Simulation summary

Ru (ruthenium) (P6<sub>3</sub>/mmc), Al in solid solution
functional: RPBE on r²SCAN geometries
remark: the same calculation in r2SCAN missed its lab check on differences between solutes
activation energy for vacancy-mediated diffusion at equilibrium, referenced to the most stable site: 4.37 eV

o-hafnium oxide (Pca2<sub>1</sub>), Hf vacancy, charge -1, spin 1/2, about C1 symmetry, nucleus: Hf with 7 O at 1.98 to 2.27 Å, 4.59 Å from the atom with the most spin
functional: DD-PBE0 on HSE06 geometries
remark: the state is in doubt; the electron may be partly the host's own; the isotropic part lacks core polarization
Hf-177 isotropic HFCC: -0.18 MHz
axial part (A∥ − A<sub>iso</sub>)/2 of the ¹⁷⁷Hf hyperfine tensor: 0.66 MHz

substitutional nitrogen impurity (N_O) in amorphous In<sub>2</sub>O<sub>3</sub>, at an O site originally bonded to In at 2.09 Å, In at 2.14 Å, In at 2.21 Å, In at 2.27 Å, Fermi level at the conduction band minimum, against ½N2 and ½O2
functional: HSE06
remark: a learned potential made the glass; not checked against measurements, and a related check on crystals missed; one site in one model
ΔE<sub>f</sub> (charge +1): 5.10 eV
ΔE<sub>f</sub> (charge -1): 4.47 eV

the gas-phase dissociative electron attachment e⁻ + SiMe3(NMe2) → SiMe2(NMe2)⁻ + CH3
functional: PBE0-D3(BJ)//ωB97X-D3(BJ)
remark: not checked against measurements
thermodynamic threshold energy at 0 K: 3.00 eV

single gas-phase pair of neutral C and Te atoms, lowest electronic state found, relative to the separate atoms
functional: scalar-relativistic ωB97M-V
remark: not checked against measurements
interatomic potential at 0.15 Å: 10230.6 eV
interatomic potential at 0.2 Å: 5965.6 eV
interatomic potential at 0.25 Å: 3712.4 eV
interatomic potential at 0.3 Å: 2441.1 eV
interatomic potential at 0.35 Å: 1693.4 eV
interatomic potential at 0.4 Å: 1226.6 eV

ZrC (zirconium carbide) (Fm-3m), Ru diffusion via vacancies, on Zr's site, paired with a vacancy of Zr, rich limits set by the pure elements or spontaneous vacancies, ignoring other compounds
functional: optB86b-vdW on r²SCAN geometries
remark: the same calculation in r2SCAN missed its lab check; a lower resting form isn't counted; a lower path may be missing; diffusion in real samples may be far faster
E<sub>a</sub> for diffusion, equilibrium c<sub>v</sub>, Zr-rich: 10.42 eV
E<sub>a</sub> for diffusion, equilibrium c<sub>v</sub>, C-rich: 9.23 eV

bulk SiGe (F-43m) in which 0.926% of the germanium sites are occupied by phosphorus (impurity density 2.2×10²⁰ cm⁻³), ordered alloy, periodic array of neutral dopants, at the undoped r2SCAN lattice, site symmetry -43m
functional: r2SCAN
remark: not checked against measurements
average P nearest-neighbor distance: 2.355 Å
P off-centering distance: 0.00 Å
mean NN distance d<sub>NN</sub> of the replaced atom (undoped host): 2.402 Å

Mo (molybdenum) (Im-3m), under a constant hydrostatic pressure of 8 GPa, in shear on (112) along [-1-11], other stresses relaxed, stress and strain counted from the hydrostatic state
functional: r2SCAN
relative change in shear-plane spacing at 1.4% shear strain: -0.1 %
relative change in shear-plane spacing at 3.5% shear strain: -0.3 %
relative change in shear-plane spacing at 7% shear strain: -0.3 %
relative change in shear-plane spacing at 10.5% shear strain: -0.2 %
relative change in shear-plane spacing at 14% shear strain: 0.1 %
relative change in shear-plane spacing at 17.5% shear strain: 0.5 %

3C-silver, vacancy-assisted diffusion of substitutional Zr on Ag sites, path: the lowest for long-range travel
functional: PBEsol
remark: a rival form or path lies close; this method missed its lab check
diffusion barrier at -1.5% volume change under isotropic (hydrostatic) strain: 0.747 eV
diffusion barrier at +1.5% volume change under isotropic (hydrostatic) strain: 0.735 eV
E<sub>m</sub> at -2% biaxial (111) in-plane strain, most favourable orientation: 0.715 eV
E<sub>m</sub> at +2% biaxial (111) in-plane strain, most favourable orientation: 0.677 eV
lowest migration barrier over all orientations with uniaxial stress along [100] giving -1% strain: 0.713 eV
lowest migration barrier over all orientations with uniaxial stress along [100] giving +1% strain: 0.680 eV

non-crystalline Si<sub>3</sub>N<sub>4</sub> with 4.3 surface NH<sub>2</sub> and 4.3 surface NH per square nanometer, reaction N-H* + Mo(NtBu)2(NMe2)2 → N-Mo(NtBu)(NHtBu)(NMe2)2* (Mo(NtBu)2(NMe2)2 = bis(tert-butylimido)bis(dimethylamido)molybdenum), 2.33 nm² cell
functional: rev-vdW-DF2//r²SCAN+rVV10
remark: not checked against measurements; its edge-sharing tetrahedra may be unusually reactive; one patch of a glass that a learned potential made; the slab has a lower form
reaction energy with the products still adsorbed, referenced to the separated reactants: -0.49 eV

zinc-blende SiGe (F-43m), interstitial C, an ordered alloy, charge 0, C2v symmetry, local vibrational mode: the 3rd highest of 3, mostly of atoms other than the defect's C
functional: r2SCAN
wave number within the harmonic approximation: 479 cm^-1
vibrational wavenumber in the harmonic approximation using a cell with 64 sites and a single k point: 484 cm^-1

non-crystalline SiO<sub>2</sub> with free OH at an areal density of 1.4 nm⁻², etch step (*O)2SiF2 + Cl2(g) → (*O)SiClF2 + *OCl (Cl2 breaking the Si-O back bond; once the site has reacted with 1 HF), at the Si that starts bonded to F at 1.58, F at 1.58, O at 1.59 and O at 1.60 Å, whose 1.59 Å bond breaks, 1.45 nm² cell
functional: r²SCAN+rVV10
remark: one patch of a glass that a learned potential made; one site of one small amorphous model; the surface is metastable, as it has a lower form
zero-point energy correction to the barrier relative to the adsorbed reactant: -0.02 eV
change in zero-point energy from the separated reactants to the transition state: 0.00 eV
ZPE correction to the reactant adsorption energy: 0.02 eV
ZPE(product) − ZPE(separated reactants): 0.00 eV

Σ5 (310)[001] symmetric tilt grain boundary in β-Sn
functional: r2SCAN
remark: this method missed its lab check; r2SCAN puts another bulk phase lower; a lower structure may exist; may depend on the cell's size; the boundary is a wide layer
grain boundary energy: 0.269 J m⁻²
ΔV/A: 0.30 Å

(10-10) surface of AlN with one NH<sub>2</sub> group bound to each outermost aluminum atom and one hydrogen atom to each outermost nitrogen atom, surface N atom (bonded to H and Al, and to Hf of the adsorbate; accepting an H bond from N; level with the adsorbate-free surface's top heavy atom) beside the adsorbed product of the step N-H* + Hf(NEtMe)4 → N-Hf(NEtMe)3* + HNEtMe, coverage 1.08 per nm²
functional: PBEsol ΔSCF on r²SCAN+rVV10 geometries
remark: its lab check passed, but had no case like this; the product may have lower forms
BE(N 1s) relative to E<sub>vac</sub> of the surface prior to adsorption (single-line experimental calibration): 400.17 eV
N 1s core-level shift with respect to the substrate line: -0.77 eV

(01-12) InF<sub>3</sub> surface, reaction In* + 3 F* + Zn(C2H5)2(g) → In vacancy + InF2(C2H5)(g) + ZnF(C2H5)(g) at a top In atom (originally bonded to 6 F), 1.17 nm² cell
functional: r²SCAN+rVV10
remark: this method missed its lab check on which materials etch
ΔE<sub>rxn</sub> per atom removed (overall reaction): 4.22 eV

clean Cu(111) surface, reaction HfCpCl3 → Hf(C5H5)Cl2* + Cl* (HfCpCl3 = trichloro(cyclopentadienyl)hafnium) at a full inhibitor layer of butanethiol (bound by BuSH → C4H9S* + ½ H2; 6.1 per nm²), less one molecule per cell,, 1.48 nm² cell
functional: r²SCAN+rVV10
remark: not checked against measurements; a product has no bond to the surface, and might desorb
reaction energy with the products still adsorbed, referenced to the separated reactants: 0.79 eV

gas-phase reaction Si(allyl)H3 → SiH3 + allyl
functional: ωB97M-V//PBE0-D3(BJ)
remark: not checked against measurements
bond dissociation enthalpy at 298 K: 304.7 kJ/mol
G(products) − G(reactants) at 298 K and 1 bar: 260 kJ/mol
G(products) − G(reactants) at 500 K and 1 bar: 228 kJ/mol
G(products) − G(reactants) at 700 K and 1 bar: 197 kJ/mol

zincblende gallium arsenide, O-on-As substitution, charge -1, O relaxed off the site
functional: PBEsol (partly with r²SCAN force constants) + T-matrix
remark: not checked against measurements; the defect's scattering is probably a little low; a weak resonance can come from the cell's size; from a small supercell, whose images affect the defect strongly; rough, as an atom is too loosely held to be harmonic
resonance frequency for phonon scattering: 0.59 THz

reaction [VO<sub>2</sub>F(OH)]⁻ + HF ⇌ [VO<sub>2</sub>F<sub>2</sub>]⁻ + H<sub>2</sub>O in aqueous solution
functional: ωB97M-V/SMD//B3LYP-D4 with no outer waters
remark: not checked against measurements, and ωB97M-V/SMD's mean absolute error on binding constants is 8.1 log units
log K at 25 °C: 6.5
standard reaction free energy ΔG° at 25 °C: -37.3 kJ/mol

single gas-phase pair of neutral Cu and Sb atoms, lowest electronic state found, spin-unrestricted
functional: scalar-relativistic r²SCAN
N<sub>α</sub> − N<sub>β</sub> at R = 1.4 Å: 2
N<sub>α</sub> − N<sub>β</sub> at R = 1.5 Å: 2
N<sub>α</sub> − N<sub>β</sub> at R = 1.6 Å: 2
N<sub>α</sub> − N<sub>β</sub> at R = 1.8 Å: 2
N<sub>α</sub> − N<sub>β</sub> at R = 2 Å: 2
N<sub>α</sub> − N<sub>β</sub> at R = 2.2 Å: 2

Si(111):H, one H on each top Si atom, after substituting Br for 0.9 H per nm², removal of one surface atom as SiBr(g), 1.15 nm² cell
functional: r²SCAN+rVV10
remark: not checked against measurements; an upper bound
ΔE<sub>rem</sub> (minimum over sites found, any ligands supplied by the surface): 6.42 eV

S substituting for Al at the (211) twin boundary in θ-CuAl2, 1.36 solute atoms per nm²
functional: r2SCAN
remark: may include another fault beside the boundary
minimum S-Cu internuclear distance: 2.34 Å
minimum S-Al internuclear distance: 2.37 Å
extra boundary-normal displacement of the grains compared with the clean boundary (positive = expansion): 0.04 Å

polar orthorhombic (Pca21) HfO2 with Ce on 25% of the cation sites, stress-free, one quasi-random Hf24Ce8O64 cell, uniform polarization reversal through the tetragonal structure
functional: PBEsol
remark: the same calculation in r2SCAN+rVV10 missed its lab check; the tetragonal structure is distorted; real films switch at far lower fields
homogeneous-switching coercive field from the path's steepest slope, forward: 7.2 MV/cm
E<sub>c</sub> (intrinsic, max. path slope, backward): 6.0 MV/cm

[VOCl<sub>2</sub>(OH)<sub>2</sub>]²⁻ in aqueous solution, trigonal bipyramidal, doublet
functional: B3LYP-D4/C-PCM with no outer waters
smallest bond length between V and Cl: 2.461 Å
longest V–Cl bond length: 2.466 Å
V–O bond length for the oxo ligand: 1.621 Å
V–O(hydroxo) bond length: 1.903 Å